- O4ScTa (P2/c), cell parameters taken from YTaO4: r2SCAN meta-GGA calculated bandgap 4.01 eV
- HgMgSeTe (P3m1): PET-MAD-S 1.6 (machine-learned potential) lowest optical-branch frequency at the BZ center (negative for an imaginary mode) 26.01 cm-1
- Hf3ZrO8 (I-42m), -2.4% biaxial strain in the (100) plane: PET-OMAD-S (machine-learned potential) elastic strain energy 17.41 meV per atom, mean in-plane normal stress in the tension-positive convention -11.45 GPa
- BiSbSe3 (R3m): PBE+D3(BJ) elastic stiffness constant C44 30.24 GPa